Simulation summary

Compound & Symmetry & Functional & Volume [Å³ per atom] \\
\hline
Al$_{5}$InP$_{4}$As$_{2}$ & P3m1, #156 & PET-MAD-S 1.6 (machine-learned potential) & 22.1 \\
Li$_{5}$Br$_{4}$F & R-3m, #166 & HSE & 17.9 \\